r²SCAN + spin-orbit coupling run on Er1 S2 (P4/nmm, no. 129) (remark: The undoped crystal's own electrons and holes change the coefficient by 10 μV/K or more up to 10²⁰ per cm³ at 300 K, up to 10²¹ at 600 K and up to 10²¹ at 900 K, and the second set's often at heavier doping and lower temperature too. Those values hang on the overlap, and on giving electrons and holes the same relaxation time. r2SCAN can close a real gap) finished: intrinsic σ/τ at 300 K = 630 ×10¹⁸ per Ω m s, intrinsic σ/τ at 600 K = 630 ×10¹⁸ per Ω m s, intrinsic σ/τ at 900 K = 630 ×10¹⁸ per Ω m s